Calculated properties

We ran DFT (PBEsol) on NaBTiO4 (I-4) (remark: doubtful) and found that its electron band mass is 4.66 m₀.